First-principles data

## Ag2CdS2Se2Si (#42), electrons in the conduction band
r2SCAN with spin–orbit coupling results
(PF/τ)_max (300 K): 1.6 ×10¹⁰ W/(m K² s)
(PF/τ)_max (600 K): 4.5 ×10¹⁰ W/(m K² s)
(PF/τ)_max (900 K): 8.1 ×10¹⁰ W/(m K² s)

## F6FeHf (#71)
r2SCAN+U results
Fe spin moment magnitude (with SOC): 3.51 μ_B

## C2H3Cl3GaN (#62)
r2SCAN+rVV10 results
remark: has imaginary modes; without LO-TO splitting
highest phonon wavenumber at q = 0 (without LO–TO splitting): 3116 cm-1

## ordered Sr0.8Ca0.2S (#139), p-type carriers
HSE06 with spin–orbit coupling results
Seebeck coefficient (1e+18 cm⁻³ doping, 900 K): 711 uV/K
Seebeck coefficient (1e+19 cm⁻³ doping, 900 K): 513 uV/K
Seebeck coefficient (1e+20 cm⁻³ doping, 900 K): 319 uV/K
Seebeck coefficient (1e+21 cm⁻³ doping, 900 K): 152 uV/K